Computed values

Within r2SCAN+rVV10, Sc-doped tetragonal (P42/nmc) HfO2 with Sc on 6.25% of cation sites and compensating vacancies on 1.56% of O sites (0% biaxial strain relative to the polar phase's (111) plane, lowest-energy orientation for this phase, one Hf30Sc2O63 SQS cell) (remark: not checked against measurements; the tetragonal cell is distorted, and is tetragonal only on average) is found to have a smallest pseudocubic lattice constant of 5.067 Å, a median of the three pseudocubic lattice parameters of 5.110 Å and a longest pseudocubic lattice parameter of 5.139 Å. polar o-ZrO2 with 6.25% of the cations replaced by Al and 1.56% of the O sites left vacant as compensation (+2% biaxial strain relative to the polar phase's (001) plane, lowest-energy orientation for this phase, one Zr30Al2O63 SQS cell) was studied in DFT (LDA) (remark: not checked against measurements), where its smallest pseudocubic lattice constant equals 4.933 Å, its median of the three pseudocubic lattice parameters equals 5.100 Å and its longest pseudocubic lattice parameter equals 5.293 Å. O-deficient, Ba-doped monoclinic HfO2 (P21/c), 3.12% of cation sites holding Ba and 1.56% of O sites empty for charge neutrality (-1% biaxial strain relative to the polar phase's (001) plane, lowest-energy orientation for this phase, one Hf31BaO63 SQS cell) was studied in r2SCAN+rVV10 (remark: not checked against measurements), where its smallest pseudocubic lattice constant equals 4.969 Å, its median of the three pseudocubic lattice parameters equals 5.200 Å and its longest pseudocubic lattice parameter equals 5.294 Å. Ga,Nb co-doped antipolar orthorhombic Pbca Hf0.5Zr0.5O2 with 12.5% Ga and 12.5% Nb on the cation sites (σ = 0, single SQS configuration, Hf12Zr12Ga4Nb4O64) was studied in r2SCAN+rVV10 (remark: not checked against measurements), where its smallest pseudocubic lattice constant equals 4.959 Å, its median of the three pseudocubic lattice parameters equals 5.028 Å and its longest pseudocubic lattice parameter equals 5.187 Å. tetragonal (P42/nmc) Hf0.5Zr0.5O2 with Gd on 6.25% of the cation sites, Ce on 3.12% of the cation sites and compensating vacancies on 1.56% of the O sites (stress-free, one quasi-random Zr15Hf14Gd2CeO63 cell) was studied in hybrid DFT (HSE06) (remark: not checked against measurements), where its smallest pseudocubic lattice constant equals 5.106 Å, its median of the three pseudocubic lattice parameters equals 5.121 Å and its longest pseudocubic lattice parameter equals 5.181 Å. Within r2SCAN+rVV10, antipolar o-HfO2 (Pbca) (epitaxially strained to the (111) plane of the polar phase at -1% biaxial strain, in its own lowest-energy orientation) (remark: not checked against measurements) is found to have a smallest pseudocubic lattice constant of 4.980 Å, a median of the three pseudocubic lattice parameters of 5.029 Å and a longest pseudocubic lattice parameter of 5.203 Å. O-deficient, Ba-doped monoclinic ZrO2 (P21/c), 3.12% of cation sites holding Ba and 1.56% of O sites empty for charge neutrality (0% biaxial strain relative to the polar phase's (001) plane, lowest-energy orientation for this phase, one Zr31BaO63 SQS cell) was studied in DFT (LDA) (remark: not checked against measurements), where its smallest pseudocubic lattice constant equals 5.017 Å, its median of the three pseudocubic lattice parameters equals 5.232 Å and its longest pseudocubic lattice parameter equals 5.242 Å. O-deficient, Tm-doped monoclinic HfO2 (P21/c), 12.5% of cation sites holding Tm and 3.12% of O sites empty for charge neutrality (σ = 0, single SQS configuration, Hf28Tm4O62) was studied in r2SCAN+rVV10 (remark: not checked against measurements), where its smallest pseudocubic lattice constant equals 5.136 Å, its median of the three pseudocubic lattice parameters equals 5.191 Å and its longest pseudocubic lattice parameter equals 5.293 Å. Within r2SCAN+rVV10, polar o-HfO2 with 6.25% of the cations replaced by Al and 1.56% of the O sites left vacant as compensation (-3% biaxial strain relative to the polar phase's (001) plane, lowest-energy orientation for this phase, one Hf30Al2O63 SQS cell) (remark: not checked against measurements) is found to have a smallest pseudocubic lattice constant of 4.848 Å, a median of the three pseudocubic lattice parameters of 5.066 Å and a longest pseudocubic lattice parameter of 5.276 Å. t-Hf0.5Zr0.5O2 (space group P42/nmc) co-doped with 6.25% La and 6.25% Sc on cation sites plus 3.12% compensating V_O per O site (σ = 0, single SQS configuration, Hf14Zr14La2Sc2O62) was studied in r2SCAN+rVV10 (remark: not checked against measurements), where its smallest pseudocubic lattice constant equals 5.117 Å, its median of the three pseudocubic lattice parameters equals 5.119 Å and its longest pseudocubic lattice parameter equals 5.155 Å. tetragonal (P42/nmc) ZrO2 with La on 3.12% of the cation sites and Ta on 3.12% of the cation sites (stress-free, one quasi-random Zr30LaTaO64 cell) was studied in hybrid DFT (HSE06) (remark: not checked against measurements), where its smallest pseudocubic lattice constant equals 5.090 Å, its median of the three pseudocubic lattice parameters equals 5.094 Å and its longest pseudocubic lattice parameter equals 5.239 Å. Within DFT (LDA), antipolar orthorhombic Pbca Hf0.5Zr0.5O2 with a nickel cation fraction of 6.25% and a compensating oxygen-vacancy concentration of 3.12% of O sites (σ = 0, single SQS configuration, Hf15Zr15Ni2O62) (remark: not checked against measurements) is found to have a smallest pseudocubic lattice constant of 4.957 Å, a median of the three pseudocubic lattice parameters of 5.030 Å and a longest pseudocubic lattice parameter of 5.171 Å. O-deficient, Ga-doped monoclinic Hf0.5Zr0.5O2 (P21/c), 6.25% of cation sites holding Ga and 1.56% of O sites empty for charge neutrality (0% biaxial strain relative to the polar phase's (001) plane, lowest-energy orientation for this phase, one Hf15Zr15Ga2O63 SQS cell) was studied in r2SCAN+rVV10 (remark: not checked against measurements), where its smallest pseudocubic lattice constant equals 5.027 Å, its median of the three pseudocubic lattice parameters equals 5.243 Å and its longest pseudocubic lattice parameter equals 5.261 Å. Mg-doped tetragonal (P42/nmc) HfO2 with Mg on 9.38% of cation sites and compensating vacancies on 4.69% of O sites (σ = 0, single SQS configuration, Hf29Mg3O61) was studied in DFT-PBEsol (remark: not checked against measurements; the tetragonal cell is distorted, and is tetragonal only on average; nearer to cubic than to tetragonal), where its smallest pseudocubic lattice constant equals 5.063 Å, its median of the three pseudocubic lattice parameters equals 5.069 Å and its longest pseudocubic lattice parameter equals 5.082 Å. polar o-ZrO2 with 3.12% of the cations replaced by Mg and 1.56% of the O sites left vacant as compensation (+3% biaxial strain relative to the polar phase's (001) plane, lowest-energy orientation for this phase, one Zr31MgO63 SQS cell) was studied in DFT (r2SCAN) (remark: not checked against measurements), where its smallest pseudocubic lattice constant equals 4.991 Å, its median of the three pseudocubic lattice parameters equals 5.222 Å and its longest pseudocubic lattice parameter equals 5.435 Å. tetragonal (P42/nmc) Hf0.5Zr0.5O2 with Ge on 6.25% of the cation sites (clamped to the polar phase's (111) plane at -1% biaxial strain, in its own lowest orientation, one quasi-random Hf15Zr15Ge2O64 cell) was studied in DFT-PBEsol (remark: not checked against measurements; the tetragonal cell is distorted, and is tetragonal only on average), where its smallest pseudocubic lattice constant equals 5.060 Å, its median of the three pseudocubic lattice parameters equals 5.085 Å and its longest pseudocubic lattice parameter equals 5.211 Å. Within DFT (LDA), (Gd, Nb) co-doped monoclinic HfO2 (P21/c) with 12.5% Gd and 12.5% Nb on the cation sites (σ = 0, single SQS configuration, Hf24Gd4Nb4O64) (remark: not checked against measurements) is found to have a smallest pseudocubic lattice constant of 5.072 Å, a median of the three pseudocubic lattice parameters of 5.180 Å and a longest pseudocubic lattice parameter of 5.224 Å. Within DFT (LDA), monoclinic (P21/c) HfO2 with Gd on 6.25% of the cation sites and compensating vacancies on 1.56% of the O sites (clamped to the polar phase's (111) plane at +3% biaxial strain, in its own lowest orientation, one quasi-random Hf30Gd2O63 cell) (remark: not checked against measurements) is found to have a smallest pseudocubic lattice constant of 4.945 Å, a median of the three pseudocubic lattice parameters of 5.101 Å and a longest pseudocubic lattice parameter of 5.292 Å. Within DFT (r2SCAN), antipolar orthorhombic (Pbca) ZrO2 with Sn on 6.25% of the cation sites and uncompensated vacancies on 3.12% of the O sites (stress-free, one quasi-random Zr30Sn2O62 cell) (remark: not checked against measurements) is found to have a smallest pseudocubic lattice constant of 5.027 Å, a median of the three pseudocubic lattice parameters of 5.124 Å and a longest pseudocubic lattice parameter of 5.278 Å. Within DFT (r2SCAN), tetragonal (P42/nmc) HfO2 with Y on 12.5% of the cation sites and compensating vacancies on 3.12% of the O sites, with the dopants filling adjacent cation planes in turn, normal to the polar phase's a axis (stress-free, Hf28Y4O62 cell) (remark: the tetragonal cell is distorted, and is tetragonal only on average) is found to have a smallest pseudocubic lattice constant of 5.094 Å, a median of the three pseudocubic lattice parameters of 5.125 Å and a longest pseudocubic lattice parameter of 5.170 Å. Within r2SCAN+rVV10, monoclinic (P21/c) ZrO2 with Ti on 6.25% of the cation sites (clamped to the polar phase's (001) plane at 0% biaxial strain, in its own lowest orientation, one quasi-random Zr30Ti2O64 cell) (remark: not checked against measurements) is found to have a smallest pseudocubic lattice constant of 5.040 Å, a median of the three pseudocubic lattice parameters of 5.252 Å and a longest pseudocubic lattice parameter of 5.264 Å. Within DFT (r2SCAN), antipolar orthorhombic (Pbca) HfO2 with Lu on 6.25% of the cation sites and Ta on 6.25% of the cation sites (stress-free, one quasi-random Hf28Lu2Ta2O64 cell) (remark: not checked against measurements) is found to have a smallest pseudocubic lattice constant of 5.010 Å, a median of the three pseudocubic lattice parameters of 5.067 Å and a longest pseudocubic lattice parameter of 5.230 Å. P42/nmc HfO2 with 12.5 cation% Si layered plane by plane into adjacent cation planes normal to the polar phase's b-axis (Hf28Si4O64 cell at its equilibrium lattice parameters) was studied in DFT (r2SCAN) (remark: not checked against measurements), where its smallest pseudocubic lattice constant equals 4.974 Å, its median of the three pseudocubic lattice parameters equals 5.043 Å and its longest pseudocubic lattice parameter equals 5.151 Å. Within DFT (r2SCAN), Y-doped tetragonal (P42/nmc) HfO2 with Y on 6.25% of cation sites and compensating vacancies on 1.56% of O sites (-1% biaxial strain relative to the polar phase's (111) plane, lowest-energy orientation for this phase, one Hf30Y2O63 SQS cell) (remark: not checked against measurements; the tetragonal cell is distorted, and is tetragonal only on average) is found to have a smallest pseudocubic lattice constant of 5.088 Å, a median of the three pseudocubic lattice parameters of 5.093 Å and a longest pseudocubic lattice parameter of 5.159 Å.